First-principles data

Task: estimate the RPBE on rescaled r2SCAN geometries result for the V_Si–F complex in tetragonal WSi2 (tungsten silicide) (space group I4/mmm) (remark: not checked against measurements).
Answer: log10 of the vacancies per host atom needed to trap half of the F (100 °C) -55.9, log10 of the vacancies per host atom needed to trap half of the F (400 °C) -31.0 and log10 of the vacancies per host atom needed to trap half of the F (800 °C) -19.4